Simulation summary

Formula  Case  Theory  Remark  Gibbs free energy of reaction at 25 °C with each gas at 1 bar [eV]  Gibbs free energy of reaction at 400 °C with each gas at 1 bar [eV]  Gibbs free energy of reaction at 900 °C with each gas at 1 bar [eV]
GeSe2 with an amorphous structure  reaction Se-Se + CH3OH → Se-OCH3 + H-Se of one molecule with one Se-Se bond, at one 2.35 Å bond picked as typical, with the attacked Se bonded to 1 Se and 1 Ge, and the leaving Se to 1 Se and 1 Ge at an angle of 100° to the bond  r2SCAN+rVV10  this method missed its lab check on reaction energies; a learned potential made the glass  1.55  2.20  2.99
amorphous GeS2  reaction S-S + H2O → S-OH + H-S of one molecule with one S-S bond, at one 2.06 Å bond picked for a low transition state, with the attacked S bonded to 1 S and 1 Ge, and the leaving S to 1 S and 1 Ge at an angle of 100° to the bond  r2SCAN+rVV10  this method missed its lab check on reaction energies; a learned potential made the glass  1.28  1.81  2.47
low-density amorphous SiO2  reaction Si-O + HCl → Si-Cl + H-O of one molecule with one Si-O bond, at one 1.62 Å bond picked as typical, with the attacked Si bonded to 4 O, and the leaving O to 2 Si at an angle of 123° to the bond  r2SCAN+rVV10  this method missed its lab check on reaction energies; the glass is a bond-switching model  1.33  1.90  2.63